{"compound": "intermediate in the aqueous cleavage of the Si-O bond of Si(CH=CH2)(CH3)2-OSiH3 (a cluster model of a silylated oxide or low-k film) by HF2⁻", "system": "3 further explicit waters, etchant at 1 mol/L, associative path; at this point: adduct", "method": "B3LYP-D4/C-PCM", "distance between the central Si and the leaving O [angstrom]": 1.908, "new Si–F bond length [angstrom]": 1.906, "angle between the newly bound group and the leaving group at the reaction center [°]": 179}
{"compound": "second transition state in the aqueous cleavage of the Si-O bond of Si(CH2OH)(OH)2-OSiH3 (a cluster model of a low-k film or a silane's monolayer) by HF", "system": "3 further explicit waters, etchant at 1 mol/L, associative path; at this point: 2 H transfers", "method": "B3LYP-D4/C-PCM", "distance between the central Si and the leaving O [angstrom]": 1.850, "modulus of the imaginary frequency ω_i [cm^-1]": 565}
{"compound": "first transition state in the aqueous cleavage of the Si-O bond of SiF3-OZr(OH)3 (a cluster model of a silicate of Zr) by water", "system": "3 further explicit waters, in pure water, associative path; at this point: Si-O forms and H transfer", "method": "B3LYP-D4/C-PCM", "distance between the central Si and the leaving O [angstrom]": 1.609, "modulus of the imaginary frequency ω_i [cm^-1]": 567, "silicon–oxygen separation along the forming bond [angstrom]": 1.903, "angle between the incoming and leaving groups at the reaction center [°]": 89}
{"compound": "the second transition state in the aqueous cleavage of the Si-O bond of Si(CH3)2(OH)-OH (a cluster model of a low-k organosilicate) by water", "system": "3 further explicit waters, in pure water, associative path; at this point: H transfer", "method": "B3LYP-D4/C-PCM", "distance between the central Si and the leaving O [angstrom]": 1.789, "modulus of the imaginary frequency ω_i [cm^-1]": 539}